First-principles data

When KNbO3 (P4mm) (+2% biaxial strain in the (110) plane, other dimensions held) is calculated with HSE06, the mean NN distance is 2.087 angstrom, the minimum first-shell distance around Nb is 1.805 angstrom and the longest Nb–X distance (X = first-shell neighbor) is 2.411 angstrom.
When SrAuAs (P-6m2) (+2.4% biaxial strain in the (0001) plane) is calculated with r²SCAN, the N(E) within ~0.2 eV of EF is 0.034 states/eV per atom and the half-trace of the in-plane stress tensor (compression negative) is 4.147 GPa.
When Hf2Ir3CuSi4 (P-4m2) is calculated with OFR2, the calculated electronic band gap is 0.0 eV.
When TiSiSe (P4/nmm) is calculated with r²SCAN (remark: doubtful: it relaxed to a cell whose proportions differ from the given one's by over 8%), the volume is 17 A^3/atom.